DFT results

Crystal; Space group; Case; Functional; Remark; Smallest-magnitude principal value of the ⁸⁹Y hyperfine tensor [MHz]; Yttrium-89 principal hyperfine coupling of intermediate magnitude [MHz]; Largest-magnitude principal component of A(⁸⁹Y) [MHz]
HfO2; Pca2_1; Sr on the Hf site complexed with Y on the Hf site (Sr_{Hf}–Y_{Hf}), charge 0, spin 1/2, about C1 symmetry, nucleus: Y with 8 O at 2.10 to 2.53 Å, part of the defect, 4.34 Å from the atom with the most spin; HSE; "a lower, rearranged state exists; the electron may be partly the host's own; the isotropic part lacks core polarization"; -0.04; -0.06; -0.99
2H-AlN; -; Sc on the Al site complexed with Y on the Al site (Sc_{Al}–Y_{Al}), charge -1, spin 1/2, about C1 symmetry, nucleus: Y with 5 N at 2.15 to 3.00 Å, part of the defect, 3.05 Å from the atom with the most spin; HSE; "hardly checked against measurements for such a metal; the isotropic part lacks core polarization"; -25.2; -27.6; -58.8
cubic Y2O3; Ia-3; Al on the Y site complexed with Hf on the Y site (Al_{Y}–Hf_{Y}), charge 0, spin 1/2, on the Y site with 6 O at a mean 2.28 Å and the Y site with 6 O at a mean 2.28 Å, about C1 symmetry, nucleus: Y with 6 O at 2.30 to 2.36 Å, 3.77 Å from the atom with the most spin; HSE; "hardly checked against measurements for such a metal; the orbital term is left out, and may be large; the isotropic part lacks core polarization"; -30.3; -31.3; -40.8
α-Al2O3; R-3c; F on the O site complexed with Y on the Al site (F_{O}–Y_{Al}), charge 0, spin 1/2, about C1 symmetry, nucleus: Y with 6 O at 2.08 to 2.97 Å and 1 F at 2.12 Å, part of the defect and with the most spin; HSE; "hardly checked against measurements for such a metal; this charge is never the stable one; the orbital term is left out, and may be large; the isotropic part lacks core polarization"; -41.2; -48.7; -64.3